First-principles data

formula; space group; theory; result
monoclinic Pb3STeSe; #5; HSE06; "ρ_calc 7.885 g/cm3; mean distance to the closest neighbouring atom 3.030 angstrom; average distance from Se to its 6 nearest neighbors 3.110 angstrom; average distance from Te to its 6 nearest neighbors 3.197 angstrom"
monoclinic Ge4Sn5SiC6; #8; r2SCAN; "ρ_calc 6.021 g/cm3; mean distance to the closest neighbouring atom 1.942 angstrom; lattice parameter a 10.38 angstrom; b-axis lattice constant 7.201 angstrom; unit-cell parameter c 8.893 angstrom; conventional unit cell angle β 125.2 °"
tetragonal Cu2NiAlTe4; #121; r2SCAN; "ρ_calc 5.865 g/cm3; mean distance to the closest neighbouring atom 2.513 angstrom; lattice parameter a 5.885 angstrom; unit-cell parameter c 11.82 angstrom; average distance from Cu to its 4 nearest neighbors 2.548 angstrom; average distance from Ni to its 4 nearest neighbors 2.472 angstrom"
triclinic CsPbInBrCl5; #1; PBEsol; "ρ_calc 3.598 g/cm3; mean distance to the closest neighbouring atom 2.680 angstrom; lattice parameter a 7.048 angstrom; b-axis lattice constant 7.182 angstrom; unit-cell parameter c 7.414 angstrom; nearest-neighbor distance averaged over Cl atoms 2.530 angstrom"
monoclinic PtRh2CoAl4; #12; r2SCAN; "ρ_calc 9.007 g/cm3; mean distance to the closest neighbouring atom 2.505 angstrom; average distance from Pt to its 8 nearest neighbors 2.616 angstrom"
monoclinic CuAgHgSiS4; #7; HSE06; "ρ_calc 5.227 g/cm3; mean distance to the closest neighbouring atom 2.261 angstrom; lattice parameter a 6.456 angstrom; b-axis lattice constant 6.743 angstrom; unit-cell parameter c 10.03 angstrom; conventional unit cell angle β 129.8 °"
Y6P2Sb3As; Cm; r2SCAN; "ρ_calc 5.397 g/cm3; mean distance to the closest neighbouring atom 2.931 angstrom; lattice parameter a 22.04 angstrom; b-axis lattice constant 4.200 angstrom; unit-cell parameter c 7.292 angstrom; conventional unit cell angle β 109.3 °"
monoclinic Bi3SbS2Se4; #6; r²SCAN+D3(BJ); "ρ_calc 6.788 g/cm3; mean distance to the closest neighbouring atom 2.808 angstrom; lattice parameter a 7.065 angstrom; b-axis lattice constant 4.063 angstrom; unit-cell parameter c 9.902 angstrom; conventional unit cell angle β 103.8 °"
cubic V3Se; #223; r2SCAN; "ρ_calc 7.383 g/cm3; mean distance to the closest neighbouring atom 2.423 angstrom; lattice parameter a 4.707 angstrom; average distance from Se to its 12 nearest neighbors 2.631 angstrom"
monoclinic RbMn5S8; #12; PBEsol; "ρ_calc 4.527 g/cm3; mean distance to the closest neighbouring atom 2.345 angstrom; lattice parameter a 17.12 angstrom; b-axis lattice constant 3.283 angstrom; unit-cell parameter c 8.307 angstrom; conventional unit cell angle β 104.3 °"
tetragonal Cs2CdGeS4; #82; HSE06; "ρ_calc 3.859 g/cm3; mean distance to the closest neighbouring atom 2.592 angstrom; lattice parameter a 7.486 angstrom; unit-cell parameter c 8.893 angstrom; nearest-neighbor distance averaged over S atoms 2.226 angstrom"
ZrMn6AlInSn4; P-6m2; r2SCAN; "ρ_calc 7.142 g/cm3; mean distance to the closest neighbouring atom 2.766 angstrom; lattice parameter a 5.540 angstrom; unit-cell parameter c 9.074 angstrom; average distance from Sn to its 6 nearest neighbors 2.845 angstrom; average distance from In to its 6 nearest neighbors 2.846 angstrom"